Calculated properties

Compound; System; Functional; Remark; Result
Mg-doped wurtzite Al0.67Sc0.33N with 18.8% cation substitution and compensating N vacancies on 6.25% of N sites; single-domain, fully relaxed Al23Sc16Mg9N45 supercell, one special quasi-random structure; HSE; the same calculation in r2SCAN+rVV10 missed its lab check; "d33 67.1 pm/V; d31 -20.2 pm/V; d15 -1.9 pm/V; thin-film piezoelectric coefficient d33,f along c, substrate-clamped 29.51 pm/V"
wurtzite ZnO containing 8.33 at.% strontium relative to total cations; single-domain, fully relaxed Zn44Sr4O48 supercell, one special quasi-random structure; LDA; the same calculation in r2SCAN+rVV10 missed its lab check; "d33 15.0 pm/V; d31 -7.4 pm/V; d15 -14.7 pm/V; thin-film piezoelectric coefficient d33,f along c, substrate-clamped 6.64 pm/V"
GaN (wurtzite), Be content 25% and Sn content 25% of cation sites; single-domain, fully relaxed Ga24Be12Sn12N48 supercell, one special quasi-random structure; LDA; the same calculation in r2SCAN+rVV10 missed its lab check; "d33 4.8 pm/V; d31 -2.4 pm/V; d15 -3.2 pm/V; thin-film piezoelectric coefficient d33,f along c, substrate-clamped 3.36 pm/V"
Ca- and Mo-codoped o-ZrO2 (Pca2₁), Ca at 3.12% and Mo at 3.12% of the cation sublattice; zero stress, single Zr30CaMoO64 SQS, single domain, axis 1 ∥ long axis, axis 3 ∥ P (fluorite reference); r²SCAN; not checked against measurements; "d33 -2.6 pm/V; d31 -9.7 pm/V; d32 -3.4 pm/V; d15 -6.1 pm/V; d24 9.1 pm/V; thin-film piezoelectric coefficient d33,f along c, substrate-clamped -5.63 pm/V"
wurtzite AlN with Lu on 4.17% of the cation sites; stress-free, one quasi-random Al46Lu2N48 cell, single domain; GGA-PBEsol; the same calculation in r2SCAN+rVV10 missed its lab check; "d33 7.0 pm/V; d31 -2.9 pm/V; d15 -3.3 pm/V; thin-film piezoelectric coefficient d33,f along c, substrate-clamped 5.02 pm/V"
GaN (wurtzite), Mg content 8.33% and Ge content 8.33% of cation sites; single-domain, fully relaxed Ga40Mg4Ge4N48 supercell, one special quasi-random structure; r²SCAN; the same calculation in r2SCAN+rVV10 missed its lab check; "d33 2.7 pm/V; d31 -1.4 pm/V; d15 -3.1 pm/V; thin-film piezoelectric coefficient d33,f along c, substrate-clamped 2.03 pm/V"
polar o-ZrO2 with 6.25% of the cations replaced by B and 1.56% of the O sites left vacant as compensation; zero stress, single Zr30B2O63 SQS, single domain, axis 1 ∥ long axis, axis 3 ∥ P (fluorite reference); HSE; not checked against measurements; "d33 0.5 pm/V; d31 -3.3 pm/V; d32 -2.6 pm/V; d15 -3.2 pm/V; d24 7.8 pm/V; thin-film piezoelectric coefficient d33,f along c, substrate-clamped -1.40 pm/V"
AlN (wurtzite), B content 4.17% and Lu content 4.17% of cation sites; single-domain, fully relaxed Al44B2Lu2N48 supercell, one special quasi-random structure; GGA-PBEsol; the same calculation in r2SCAN+rVV10 missed its lab check; "d33 6.5 pm/V; d31 -2.7 pm/V; d15 -3.1 pm/V; thin-film piezoelectric coefficient d33,f along c, substrate-clamped 4.68 pm/V"
wurtzite AlN containing 16.7 at.% indium relative to total cations; single-domain, fully relaxed Al40In8N48 supercell, one special quasi-random structure; GGA-PBEsol; the same calculation in r2SCAN+rVV10 missed its lab check; "d33 5.7 pm/V; d31 -2.6 pm/V; d15 -3.9 pm/V; thin-film piezoelectric coefficient d33,f along c, substrate-clamped 4.14 pm/V"
La–Ce co-doped polar o-phase Hf0.5Zr0.5O2 (Pca2_1) with La on 12.5% and Ce on 6.25% of cation sites, compensated by vacancies on 3.12% of O sites; zero stress, single Hf13Zr13La4Ce2O62 SQS, single domain, axis 1 ∥ long axis, axis 3 ∥ P (fluorite reference); LDA; "not checked against measurements; the polar phase is strongly distorted"; "d33 -1.4 pm/V; d31 0.4 pm/V; d32 -1.1 pm/V; d15 2.8 pm/V; d24 6.9 pm/V; thin-film piezoelectric coefficient d33,f along c, substrate-clamped -1.73 pm/V"
polar o-HfO2 with 12.5% of the cations replaced by Lu and 3.12% of the O sites left vacant as compensation; zero stress, single Hf28Lu4O62 SQS, single domain, axis 1 ∥ long axis, axis 3 ∥ P (fluorite reference); r2SCAN+rVV10; not checked against measurements; "d33 -1.0 pm/V; d31 2.4 pm/V; d32 -3.3 pm/V; d15 4.2 pm/V; d24 8.4 pm/V; thin-film piezoelectric coefficient d33,f along c, substrate-clamped -1.42 pm/V"
Al–Sc co-doped polar o-phase ZrO2 (Pca2_1) with Al on 3.12% and Sc on 3.12% of cation sites, compensated by vacancies on 1.56% of O sites; zero stress, single Zr30AlScO63 SQS, single domain, axis 1 ∥ long axis, axis 3 ∥ P (fluorite reference); LDA; not checked against measurements; "d33 -2.9 pm/V; d31 0.2 pm/V; d32 -3.0 pm/V; d15 -1.9 pm/V; d24 12.3 pm/V; thin-film piezoelectric coefficient d33,f along c, substrate-clamped -3.92 pm/V"
wurtzite Al0.83Sc0.17N containing 8.33 at.% lanthanum relative to total cations; single-domain, fully relaxed Al36Sc8La4N48 supercell, one special quasi-random structure; r2SCAN+rVV10; this method missed its lab check; "d33 12.3 pm/V; d31 -4.8 pm/V; d15 -5.1 pm/V; thin-film piezoelectric coefficient d33,f along c, substrate-clamped 7.99 pm/V"
wurtzite-type AlN doped with zinc on 4.17% of the cation sites and oxygen on 4.17% of the anion sites; single-domain, fully relaxed Al46Zn2N46O2 supercell, one special quasi-random structure; r2SCAN+rVV10; this method missed its lab check; "d33 5.1 pm/V; d31 -2.1 pm/V; d15 -2.7 pm/V; thin-film piezoelectric coefficient d33,f along c, substrate-clamped 3.94 pm/V"
Y- and Nb-codoped o-HfO2 (Pca2₁), Y at 6.25% and Nb at 6.25% of the cation sublattice; zero stress, single Hf28Y2Nb2O64 SQS, single domain, axis 1 ∥ long axis, axis 3 ∥ P (fluorite reference); HSE; not checked against measurements; "d33 -1.6 pm/V; d31 -4.9 pm/V; d32 -1.6 pm/V; d15 -3.8 pm/V; d24 6.3 pm/V; thin-film piezoelectric coefficient d33,f along c, substrate-clamped -3.36 pm/V"
wurtzite Al0.67Sc0.33N containing 4.17 at.% lutetium relative to total cations; single-domain, fully relaxed Al30Sc16Lu2N48 supercell, one special quasi-random structure; GGA-PBEsol; the same calculation in r2SCAN+rVV10 missed its lab check; "d33 36.9 pm/V; d31 -13.0 pm/V; d15 -2.4 pm/V; thin-film piezoelectric coefficient d33,f along c, substrate-clamped 16.60 pm/V"